compound	case	functional	remark	result
SiF2 adsorbed at the bare (0001) face of α-Al2O3	coverage 0.73 per nm², reacted: split into Si (on O) and 2 × F (on Al), 2 Si-F bonds opened	ωB97M-V//r²SCAN+rVV10	not checked against measurements; other products may be lower	adsorption energy of the reacted state relative to the gas-phase molecule (negative if exothermic) -3.61 eV
α-cristobalite SiO2(101) with 4.9 single silanols per nm²	Mo atom (in Cl2H2MoNO; bonded to O, N and 2 Cl, and to O of the surface) of the adsorbed product of the step O-MoOCl3* + NH3 → O-MoOCl2(NH2)* + HCl (earlier: MoOCl4 binds at O-H and loses Cl as HCl), coverage 0.61 per nm²	r²SCAN+rVV10	the product may have lower forms	d(Mo–O) 1.65 Å; d(Mo–N) 1.90 Å; shortest Mo–Cl bond length 2.38 Å; maximum Mo–Cl bond length 2.40 Å; distance from adsorbate Mo to the bonded surface O atom 1.88 Å; Δz above the uppermost heavy atom of the adsorbate-free surface 1.6 Å
reaction [TiO(C2H5NO2)(H2O)4]²⁺ ⇌ [Ti(C2H5NO2)(OH)3(H2O)2]⁺ + H⁺ in aqueous solution	ligand, in any protonation state: glycinate	ωB97M-V/SMD//B3LYP-D4 with 12 explicit outer waters	this method missed its lab check; the method's mean absolute error on like measurements is 1.6 log units	dissociation constant (pKa, 25 °C) 3.2; standard Gibbs free energy of reaction at 25 °C 18.3 kJ mol⁻¹
pair of neutral Ti and V atoms in vacuum	lowest-energy electronic state found	scalar-relativistic r²SCAN	-	highest occupied one-electron energy level at an internuclear separation of 0.5 Å -2.77 eV; highest occupied one-electron energy level at an internuclear separation of 0.6 Å -2.77 eV; highest occupied one-electron energy level at an internuclear separation of 0.7 Å -2.94 eV; highest occupied one-electron energy level at an internuclear separation of 0.8 Å -3.10 eV; highest occupied one-electron energy level at an internuclear separation of 0.9 Å -5.46 eV; highest occupied one-electron energy level at an internuclear separation of 1 Å -3.86 eV
amorphous InGaZnO_x (In/Ga/Zn molar ratio 1/4/1)	Zn atom (with a share of the trapped electrons; neighbours O at 1.99, 2.05, 2.15 and 2.20 Å; nearest metal Ga at 2.40 Å; 3.17 Å from the defect) at an O vacancy holding one H (charge -1; as H on metal; the missing O was bonded to 3 Ga; nearest metals Ga at 1.8 Å, Ga at 2.2 Å, Ga at 2.4 Å, Ga at 2.8 Å and Zn at 3.2 Å)	HSE06 on r²SCAN geometries	such values missed their lab check; a learned potential made the glass; it may ionize in a larger cell; metals trap two of the electrons, and in HSE06 such forms are almost never as stable as charge +1	nuclear quadrupole coupling constant C_Q of ⁶⁷Zn 12.9 MHz; electric field gradient asymmetry parameter 0.43
In-Zn-O in the amorphous phase (In:Zn at. ratio 1:5)	Zn atom (bonded to 4 O; 3.10 Å from the defect) at interstitial H (charge -1; as a hydroxyl; nearest metals Zn at 2.4 Å, Zn at 2.4 Å, Zn at 2.6 Å, Zn at 2.8 Å and Zn at 2.9 Å)	HSE06 on r²SCAN geometries	such values missed their lab check; a learned potential made the glass; it may ionize in a larger cell; metals trap two of the electrons, and in HSE06 such forms are almost never as stable as charge +1; includes a lasting rearrangement of the glass	nuclear quadrupole coupling constant C_Q of ⁶⁷Zn 17.9 MHz
a-MoO3 with 4.1 OH/nm² (Mo native oxide model)	MoOF4 adsorbed, surface cell area 1.46 nm²	transition-state theory on optB88-vdW//r²SCAN+rVV10	not checked against measurements; one patch of a glass that a learned potential made	Arrhenius E_des for intact molecular desorption at 250 °C 0.90 eV; 150 °C rate constant for desorption as the intact molecule, as log10(k/s⁻¹) 6.2; 250 °C rate constant for desorption as the intact molecule, as log10(k/s⁻¹) 8.3; 350 °C rate constant for desorption as the intact molecule, as log10(k/s⁻¹) 9.6; 450 °C rate constant for desorption as the intact molecule, as log10(k/s⁻¹) 10.6
reaction RhOI2(g) + e⁻ → RhI2(g) + O⁻(g)	-	PBE0-D3(BJ)//ωB97X-D3(BJ)	not checked against measurements; a ground state's spin is unsure	thermodynamic threshold energy at 0 K 2.16 eV
Ga-Zn-O in the amorphous phase (Ga:Zn at. ratio 1:1)	Ga atom (bonded to 4 O; 3.28 Å from the defect) at an O vacancy (charge 0; the missing O was bonded to 2 Ga and 1 Zn; nearest metals Ga at 1.4 Å, Zn at 1.8 Å, Ga at 2.1 Å, Ga at 3.3 Å and Zn at 3.3 Å)	r2SCAN meta-GGA	such values missed their lab check; a learned potential made the glass	nuclear quadrupole coupling constant C_Q of ⁷¹Ga -16.2 MHz; electric field gradient asymmetry parameter 0.62
aqueous [CoCl5(OH)]³⁻	octahedral, singlet	ωB97M-V/SMD//B3LYP-D4 with 12 explicit outer waters	a closed shell was kept, though an open one is lower; a species often fell apart among outer waters	total intrinsic atomic orbital (IAO) charge on the outer waters -0.67 e
the reaction 2 Co(tmeda)Cl2(g) + SiHCl3(g) + 3 H2(g) → Co2Si(s) + 2 tmeda(g) + 7 HCl(g)	tmeda: tetramethylethylenediamine	ωB97M-V with measured sublimation enthalpies and rev-vdW-DF2's formation energy of the solid	this method missed its lab check	enthalpy of reaction at 298 K 3.57 eV
brookite TiO2 with 2 Al for Ti and 1 O vacancy in 16 formula units	lowest arrangement found, stress-free	HSE06 on r²SCAN+rVV10 geometries	the same calculation in r2SCAN+rVV10 missed its lab check; these methods wrongly put other TiO2 phases below rutile; the brookite cell's phonons weren't tested	E_rel (rutile reference) -18.3 meV per formula unit
Cl atom elimination upon electron attachment to isolated BCl2(NH3) yielding BCl(NH3)⁻ as fragments held weakly together	-	B2GP-PLYP-D3(BJ)//ωB97X-D3(BJ)	not checked against measurements	thermodynamic threshold energy at 0 K 4.38 eV
loss of one H atom from adsorbed CNH to the Cu(111) surface, leaving CN* and H*	-	optB88-vdW//rev-vdW-DF2	the same calculation in rev-vdW-DF2 missed its lab check	activation barrier relative to the adsorbed reactant 0.99 eV
HfO2/SiO2/Si(001) stack with La doping in the dielectric	O atom (bonded to 1 Si at 1.63 Å, 1 Hf at 2.22 Å and 1 La at 2.63 Å; 0.4 Å into the amorphous SiO2 from the SiO2/HfO2 interface nearest the channel's lower face) in a stack	HSE06 ΔSCF	atoms' shifts narrowly missed their lab check; one small model of the interface	shift in oxygen 1s binding energy from the average for atoms inside the amorphous SiO2 layer atop the channel -1.16 eV
O-vacancy defect in an a-In-Ga-O film composition of In:Ga = 1:5 (atomic)	averaged over samples	HSE06 (relaxed in HSE06)	a learned potential made the glass; not checked against measurements; the RPA puts such levels lower in energy	energy of the conduction band minimum relative to the (+2/0) transition level, between each charge state's most favourable site 0.10 eV